Crystal & Space group & Method & Result \\
\hline
Eu4OCl6 & P63mc & r2SCAN+rVV10 & shear modulus 16.5 GPa; Young's modulus 43.9 GPa; Poisson ratio 0.33; density 5.20 g/cm³; hydrostatic bulk modulus 43.3 GPa; universal anisotropy index 0.06 \\
Ba2Au7Ga2 & C2/m & r²SCAN & resistivity times mean free path along worst axis 41.7 ×10⁻¹⁶ Ω m² \\
InRuZr6 & R-3 & r²SCAN & interband ε2 (3 eV) 16; interband ε2 (5 eV) 9.2 \\
Bi2Ba4O9 & P-1 & r2SCAN shifted to the HSE06 gap & refractive index at long wavelengths 2.10; electronic permittivity 4.42; refractive index at 589 nm 2.23; birefringence at long wavelengths 0.036; birefringence at 589 nm 0.048; onset of direct absorption at 1 per μm 2.65 eV \\